DFT results

Compound	Case	Functional	Remark	Segregation energy from substitutional solution in bulk tungsten (negative when the solute is bound) [eV]
Zn solute atom in the [001]-tilt Σ5 (310) symmetric grain boundary of bcc W	substituting on the most compressed W site, one solute atom per 0.79 nm²	r²SCAN	this method missed its lab check	0.08